Calculated properties

At the HSE06 level, Cu4Ti3O8 (R-3m) shows a calculated E_gap of 2.05 eV. At the HSE06 level, CsNa₂Hf₆N₉ (C2/m, no. 12) shows a calculated E_gap of 2.60 eV. According to HSE06, lead magnesium tungstate (Pnma, no. 62) has a calculated E_gap of 3.44 eV. At the HSE06 level, In₁₈RuMoReO₃₆ (P3, no. 143) shows a calculated E_gap of 2.69 eV.